Calculated properties

formula	space group	case	method	remark	result
BaMgZn2 intermetallic	R3m	-	HISS	-	density of states within about 0.2 eV of the Fermi energy 0.521 states/eV per atom; mean Fermi speed 5.102 10⁵ m/s
RuFeCo4 intermetallic	Pmmm	-	PBEsol	-	density of states within about 0.2 eV of the Fermi energy 1.473 states/eV per atom; spin polarization ratio near the Fermi energy -19.87 %; maximum spin magnetic moment on a single atom 2.458 μB; orbital moment of the most magnetic element 0.061 μB
In4Pd2GaAl intermetallic	P-6m2	-	mBEEF	-	density of states within about 0.2 eV of the Fermi energy 0.382 states/eV per atom
Pt5Au intermetallic	P4/mmm	-	vdW-DF-C09	-	density of states within about 0.2 eV of the Fermi energy 1.454 states/eV per atom
CoNiP (cobalt nickel phosphide)	P4/nmm	-	OFR2	doubtful: the average over energy may be far from the value at the Fermi level itself, and can even change the other way	density of states within about 0.2 eV of the Fermi energy 0.195 states/eV per atom
Ag4InSn2Sb	Pmm2	-	HSE06	-	density of states within about 0.2 eV of the Fermi energy 0.351 states/eV per atom
Ti3Ru2Fe intermetallic	P4/mmm	at 12 GPa	rev-vdW-DF2	-	density of states within about 0.2 eV of the Fermi energy 0.342 states/eV per atom
Ti2Co3Al3 intermetallic	P4mm	-	revTPSS	-	density of states within about 0.2 eV of the Fermi energy 0.590 states/eV per atom
Au8In intermetallic	I4/mmm	-1.5% uniaxial strain along [110]	PBEsol	doubtful	density of states within about 0.2 eV of the Fermi energy 0.327 states/eV per atom
O	I4/mmm	at 4 GPa, started as I4/mmm	LDA	-	density of states within about 0.2 eV of the Fermi energy 0.363 states/eV per atom; mean Fermi speed 5.890 10⁵ m/s
WTaTe4 (tungsten tantalum telluride)	Cmm2	-	vdW-DF	-	density of states within about 0.2 eV of the Fermi energy 0.549 states/eV per atom
CuZnAs (copper zinc arsenide)	P63mc	-	WC	-	density of states within about 0.2 eV of the Fermi energy 0.095 states/eV per atom